Calculated properties

harmonic transition-state theory on RPBE//rev-vdW-DF2 run on surface reaction CH₃CH₂I_ads → CH₃CHI_ads + H_ads on Rh(111) with 6.0 × 10¹⁴ cm⁻² of preadsorbed Cl, 1.01 nm² cell finished: log₁₀ of the forward rate constant k_f (s⁻¹) at 200 °C = -1.8, log₁₀ of the forward rate constant k_f (s⁻¹) at 300 °C = 0.6, log₁₀ of the forward rate constant k_f (s⁻¹) at 400 °C = 2.4, log10 of the reverse reaction rate per site in s⁻¹ at unit coverages and 300 °C = 8.3
harmonic transition-state theory on r2SCAN+rVV10//rev-vdW-DF2 run on reaction HCOOH* → HCO* + OH* on Ru(10-15) precovered with 2.2 tmm per nm², 1.35 nm² cell, tmm: trimethylenemethane (remark: the same calculation in rev-vdW-DF2 missed its lab check on clean surfaces' barriers; the layer rearranges into a lower form than its reference; an adsorbed state may be short-lived; the layer has a lower arrangement that the search missed; counts from the reactant's rearranged layer; the search may have missed a lower arrangement of the layer) finished: log₁₀ of the forward rate constant k_f (s⁻¹) at 200 °C = 7.1, log₁₀ of the forward rate constant k_f (s⁻¹) at 300 °C = 8.2, log₁₀ of the forward rate constant k_f (s⁻¹) at 400 °C = 9.0
harmonic transition-state theory on RPBE//rev-vdW-DF2 run on surface reaction CH₃CH(CH₂)OH_ads → CH₃C(CH₂)OH_ads + H_ads on single-crystal W(110) finished: log₁₀ of the forward rate constant k_f (s⁻¹) at 200 °C = 9.3, log₁₀ of the forward rate constant k_f (s⁻¹) at 300 °C = 9.8, log₁₀ of the forward rate constant k_f (s⁻¹) at 400 °C = 10.2, log10 of the reverse reaction rate per site in s⁻¹ at unit coverages and 300 °C = 4.8
harmonic transition-state theory on RPBE//rev-vdW-DF2 run on Ir(hfac)(CO)₂(ads) → Ir(CF₃C(O)CC(CF₃)O)(CO)₂(ads) + H(ads) on Ir(111) bearing 5.6 NH per square nanometre, 1.61 nm² cell, hfac: hexafluoroacetylacetonate (remark: the layer rearranges into a lower form than its reference; the layer has a lower arrangement that the search missed; the barrier may be too high, as the path starts above the reactants' lowest state; counts from the reactant's rearranged layer; the top may be too high, as its layer is in a higher form than the reactant's; the search may have missed a lower arrangement of the layer; may be too fast, as any rise to the separated fragments isn't counted) finished: log₁₀ of the forward rate constant k_f (s⁻¹) at 200 °C = -14.8, log₁₀ of the forward rate constant k_f (s⁻¹) at 300 °C = -10.0, log₁₀ of the forward rate constant k_f (s⁻¹) at 400 °C = -6.6
harmonic transition-state theory on RPBE//rev-vdW-DF2 run on bond-breaking step MoCl₄* → MoCl₃* + chlorine adatom on molybdenum (321) with a preadsorbed CH₃ density of 7.2 nm⁻², 1.11 nm² cell (remark: the layer rearranges into a higher form than its reference, and a lower one may exist; an adsorbed state may be short-lived; the saddle has no imaginary mode on a rigid slab; the search may have missed a lower arrangement of the layer; may be too fast, as any rise to the separated fragments isn't counted) finished: log₁₀ of the forward rate constant k_f (s⁻¹) at 200 °C = 9.0, log₁₀ of the forward rate constant k_f (s⁻¹) at 300 °C = 9.7, log₁₀ of the forward rate constant k_f (s⁻¹) at 400 °C = 10.2
harmonic transition-state theory on r2SCAN+rVV10//rev-vdW-DF2 run on reaction Al(N(CH₃)₂)3* → Al(N(CH₃)₂)2* + N(CH₃)₂* on Al/Ni-terminated NiAl(110) precovered with 3.0 CH₂CHCH₂ per nm², 1.64 nm² cell (remark: the same calculation in rev-vdW-DF2 missed its lab check on clean surfaces' barriers; the layer rearranges into a higher form than its reference, and a lower one may exist; may be too fast, as any rise to the separated fragments isn't counted) finished: log₁₀ of the forward rate constant k_f (s⁻¹) at 200 °C = 4.1, log₁₀ of the forward rate constant k_f (s⁻¹) at 300 °C = 5.8, log₁₀ of the forward rate constant k_f (s⁻¹) at 400 °C = 7.0, log10 of the probability of reaction per impinging gas molecule at 300 °C, provided the layer does not block it = -0.8
harmonic transition-state theory on RPBE//rev-vdW-DF2 run on reaction Al(acac)Cl* → AlCl* + acac* on Al-terminated Ni2Al3(10-11), acac: acetylacetonate (remark: no saddle was found on the path) finished: log₁₀ of the forward rate constant k_f (s⁻¹) at 200 °C = 4.1, log₁₀ of the forward rate constant k_f (s⁻¹) at 300 °C = 6.0, log₁₀ of the forward rate constant k_f (s⁻¹) at 400 °C = 7.3, log10 of the reverse reaction rate per site in s⁻¹ at unit coverages and 300 °C = 5.5
harmonic transition-state theory on r2SCAN+rVV10//rev-vdW-DF2 run on reaction Ru(acac)2(CO)2* → Ru(acac)2(CO)* + CO* on Al/Ru-terminated RuAl(110), acac: acetylacetonate (remark: the same calculation in rev-vdW-DF2 missed its lab check on barriers; the slab's lower magnetic state isn't used) finished: log₁₀ of the forward rate constant k_f (s⁻¹) at 200 °C = 7.6, log₁₀ of the forward rate constant k_f (s⁻¹) at 300 °C = 8.7, log₁₀ of the forward rate constant k_f (s⁻¹) at 400 °C = 9.5, log10 of the reverse reaction rate per site in s⁻¹ at unit coverages and 300 °C = -4.2, common logarithm of the reaction probability per molecule striking the surface from the gas at 300 °C = 0.0